crystal, case, functional, normal translational energy of WF at t = 16.26 fs [eV], normal translational energy of WF at t = 33.6 fs [eV], normal translational energy of WF at t = 51.79 fs [eV], normal translational energy of WF at t = 72.48 fs [eV], normal translational energy of WF at t = 98.46 fs [eV], normal translational energy of WF at t = 131.09 fs [eV]
"initially bare W(110), then modified (added F: 1.2 per nm²)", "recoil ejection of WF from the surface, kick along the outward normal to the group WF as a whole with ligands that it shared with its neighbours, which has 10 W-W and 1 F-W bonds to the surface and whose W lies 1.62 Å below the highest atom, 0.85 nm² cell at 0 K, one trajectory after a recoil of 11.43 eV", r2SCAN molecular dynamics, 10.27, 8.70, 6.98, 4.96, 3.24, 1.87